Simulation summary

HSE predicts that a neutral K vacancy (16-fold site) in K7TaAs4 [Pmn21] (24-atom cell) has a net spin moment of the cell of 1 μB and a largest spin moment on one atom of 0.178 μB.

GGA-PBEsol gives the (110) surface of V3W [Fm-3m] (4.3 Å film) a density of states within about 0.2 eV of the Fermi level of 1.556 states/eV per atom.

r²SCAN predicts that a gold-for-silver substitution (next to 1 Ag and 11 Pt) in Ag3 Pt13 [Amm2] (on 1 of 6 sublattice sites) has a density of states within about 0.4 eV of the Fermi level of 1.170 states/eV per atom.

GGA-PBEsol predicts that Al6 P5 Sb1 [C2] (remark: without LO-TO splitting) has a highest zone-center phonon of 430 cm⁻¹.

MS-PBEl gives the (100) surface plane of Pb2 S1 Se2 Sn1 [Imm2] (film 8.5 angstroms in thickness) (remark: doubtful: it includes the strain energy of another functional's geometry) a surface energy of 0.16 J/m².

r²SCAN predicts that a neutral vacancy on the zirconium sublattice (next to 3 C and 3 N) in C2 N2 Nb1 Zr3 [P-6m2] (32 atoms/cell) has a mean outward shift of the defect site's first shell of neighbours of 0.083 Å and a largest shift of a host atom of 0.111 Å.

r2SCAN+rVV10 gives an iron-for-ruthenium substitution in Pt1 Ru1 Ta2 [I4/mmm] (on 1 of 8 sublattice sites) a density of states within about 0.4 eV of the Fermi level of 0.694 states/eV per atom.

r²SCAN predicts that ScCuGa2 [Cmcm] has a lattice constant a of 4.103 Å, a lattice constant b of 9.696 Å and a lattice constant c of 6.380 Å.